Within DFT (r2SCAN), KNaLiAs (R3m, no. 160) (at the lattice parameters of KNaLiP) is found to have a calculated E$_g$ of 0.31 eV.

2H-SnS2 (P-3m1) was studied in HSE06+D3(BJ), where its calculated E$_g$ equals 2.34 eV. In experiments on it, the band gap is 2.3 eV (hexagonal).

Mg$_2$Hg$_4$Te$_5$Se (Cm, no. 8) was studied in hybrid DFT (HSE06), where its calculated E$_g$ equals 0.91 eV.

Within hybrid DFT (HSE06), CoGeN2 (P63/mmc) is found to have a calculated E$_g$ of 0.00 eV.

ordered RbLiTe$_{0.5}$Se$_{0.5}$ (Imma, no. 74) (+2% uniaxial strain parallel to [001]) was studied in hybrid DFT (HSE06), where its calculated E$_g$ equals 2.99 eV.

Sr$_2$CaIn$_3$Bi$_6$ (C2/m, no. 12) (+4.5% [001]/[010] shear strain) was studied in DFT (r2SCAN), where its calculated E$_g$ equals 0.00 eV.

PbSnTeSe (P2$_1$/m, no. 11) was studied in LAK, where its calculated E$_g$ equals 0.62 eV.

MoSiC$_2$ (P3m1, no. 156) was studied in PBEsol+DMFT, where its calculated E$_g$ equals 0.00 eV.

Within HISS, CaZn$_2$ (Imma, no. 74) is found to have a calculated E$_g$ of 0.00 eV.

GaAl$_2$NP$_2$ (Imm2, no. 44) (at 3 gigapascals) was studied in hybrid DFT (HSE06), where its calculated E$_g$ equals 1.38 eV.

TiNb$_5$N$_3$ (Cm, no. 8) was studied in hybrid DFT (HSE06), where its calculated E$_g$ equals 0.00 eV.

Pt3InSb (P-6m2) was studied in hybrid DFT (HSE06), where its calculated E$_g$ equals 0.00 eV.

ordered Mg$_{0.75}$Zn$_{0.25}$O (C2/m, no. 12) was studied in hybrid DFT (HSE06), where its calculated E$_g$ equals 5.14 eV.

Within rev-vdW-DF2, SrCuTeF (P4/nmm, no. 129) (-1.2% uniaxial strain parallel to [100]) is found to have a calculated E$_g$ of 1.45 eV.

Within HSEsol, Ag$_2$HgPbTe$_4$ (I-42m, no. 121) is found to have a calculated E$_g$ of 0.00 eV.

Cu$_3$TaS$_3$Te (R3m, no. 160) was studied in RS-DDH, where its calculated E$_g$ equals 2.58 eV.

Within r2SCAN+SOC, GaAl3As3Sb (R3m) is found to have a calculated E$_g$ of 0.84 eV.

Cr3Si-type V$_3$Au (at the lattice parameters of V$_3$Ga) was studied in hybrid DFT (HSE06), where its calculated E$_g$ equals 0.00 eV. Experimentally, unstrained V3Au (A15, Pm-3n) has a band gap of 0 eV (a metal, no gap).

Within hybrid DFT (HSE06), Na2LiOCl (P4/mmm) is found to have a calculated E$_g$ of 4.59 eV.

Within GW (G0W0 from HSE06), Rb4HCl2Br (P2/m) (-0.5% uniaxial strain along [100]) is found to have a calculated E$_g$ of 6.34 eV.

Within DD-r2SCANH+SOC, SrSe$_2$ (C2/c, no. 15) is found to have a calculated E$_g$ of 1.66 eV.

Within hybrid DFT (HSE06), germanium carbide (GeC) (P4$_2$/mnm, no. 136) (at the lattice parameters of SiC) is found to have a calculated E$_g$ of 2.92 eV.

Within HSE06@PBE, GaAl3Sb4 (Pm) is found to have a calculated E$_g$ of 1.13 eV.

MgNb$_2$Ti (P4/mmm, no. 123) (at the lattice parameters of MgZr$_2$Ti) was studied in HISS+SOC, where its calculated E$_g$ equals 0.00 eV.